Computed values

formula	symmetry	theory	computed band gap Eg [eV]	observed
KAgAu2Se2	C2/m	HSE06	2.13	-
Lu₂HgF₈	Cm	an optimally tuned hybrid with spin-orbit coupling	8.03	-
PbS	Cmcm	r²SCAN+rVV10	1.33	PbS (phase not stated): band gap = 0.4 eV (195 K)
CsAg₃S₂	P6₃/mmc	HSEsol	2.60	-